According to r2SCAN+rVV10, an orthorhombic BaCd(1 1 1) slab in Cmcm, No. 63 has a surface energy of 0.54 J/m².